Task: estimate the DFT-HSE06 result for the C_i defect in amorphous O0.6La0.4 (remark: this method failed its lab check; a learned potential made the glass).
Answer: standard deviation over sites of the transition level above valence band (+4/+3) 0.17 eV, standard deviation over sites of the transition level above valence band (+3/+2) 0.60 eV, standard deviation over sites of the transition level above valence band (+2/+1) 0.01 eV, standard deviation over sites of the transition level above valence band (-2/-3) 0.41 eV, standard deviation over sites of the transition level above valence band (-3/-4) 0.13 eV and standard deviation over sites of the transition level above valence band (+4/+2) 0.31 eV

Q: What does r2SCAN+rVV10 give for amorphous As11Se89 (remark: a learned potential made the glass; this method failed its lab check; its conductivities tend to be low)?
A: The Allen-Feldman thermal conductivity at 300 K is 0.137 W/(m K) and the thermal diffusivity at 300 K is 0.107 mm²/s.

Q: What does DFT-HSE06 give for As on Si's site in amorphous Si2N2O (remark: this method missed its lab check in oxides; a learned potential made the glass; only 2 of 6 sites gave a value)?
A: The standard deviation over sites of the vertical level above valence band (charge -1 to 0) is 0.18 eV.

Q: What does r2SCAN+rVV10 give for amorphous B26C48N26 (2.574 g/cm3) (remark: a learned potential made the glass)?
A: The pressure is 5.5 GPa.

Task: estimate the r2SCAN+rVV10 result for amorphous Se94Sn6 (remark: a learned potential made the glass; this method failed its lab check; its conductivities tend to be low).
Answer: Allen-Feldman thermal conductivity at 300 K 0.128 W/(m K) and thermal diffusivity at 300 K 0.100 mm²/s

Q: What does r2SCAN+rVV10 give for amorphous Sb9Se91 (remark: a learned potential made the glass; this method failed its lab check; its conductivities tend to be low)?
A: The Allen-Feldman thermal conductivity (100 K) is 0.125 W/(m K), the Allen-Feldman thermal conductivity (150 K) is 0.130 W/(m K), the Allen-Feldman thermal conductivity (200 K) is 0.132 W/(m K), the Allen-Feldman thermal conductivity (250 K) is 0.133 W/(m K), the Allen-Feldman thermal conductivity (400 K) is 0.134 W/(m K) and the Allen-Feldman thermal conductivity (500 K) is 0.135 W/(m K).

Q: What does r2SCAN+rVV10 give for amorphous Ta0.8Ti0.13Si0.07O2.4 (remark: a learned potential made the glass; this method failed its lab check; its conductivities tend to be low)?
A: The Allen-Feldman thermal conductivity (100 K) is 0.351 W/(m K), the Allen-Feldman thermal conductivity (150 K) is 0.472 W/(m K), the Allen-Feldman thermal conductivity (200 K) is 0.559 W/(m K), the Allen-Feldman thermal conductivity (250 K) is 0.624 W/(m K), the Allen-Feldman thermal conductivity (400 K) is 0.737 W/(m K) and the Allen-Feldman thermal conductivity (500 K) is 0.776 W/(m K).

Q: What does r2SCAN+rVV10 give for amorphous Si0.79Al0.21OxNy (N/(N+O) = 0.7) (remark: a learned potential made the glass)?
A: The mean Born charge (Al) is 2.81 e, the mean Born charge (N) is -2.33 e, the mean Born charge (O) is -2.00 e and the mean Born charge (Si) is 3.22 e.

Q: What does r2SCAN+rVV10 give for amorphous Ge14Sb23Se63 (remark: a learned potential made the glass)?
A: The density is 4.74 g/cm³.

Task: estimate the r2SCAN+rVV10 result for amorphous Ge50S35Sn15 (remark: a learned potential made the glass).
Answer: density 4.55 g/cm³

Q: What does r2SCAN+rVV10 give for amorphous Ta0.61Ti0.26La0.13O2.24 (remark: a learned potential made the glass)?
A: The Cahill-Pohl minimum thermal conductivity at 300 K is 0.80 W/(m K), the Cahill-Pohl minimum thermal conductivity at high temperature is 0.87 W/(m K), the longitudinal speed of sound is 4.27 km/s and the transverse speed of sound is 2.31 km/s.

Q: What does r2SCAN+rVV10 give for amorphous Sn0.51In0.41W0.08O1.875 (remark: a learned potential made the glass)?
A: The mean Born charge (In) is 3.41 e, the mean Born charge (O) is -2.10 e, the mean Born charge (Sn) is 4.12 e and the mean Born charge (W) is 5.85 e.